Calculated properties

* rhombohedral Cs2LiScCl6 (R-3m, rhombohedral): HSE calculated least direct gap 5.41 eV, calculated band gap with spin-orbit coupling 5.40 eV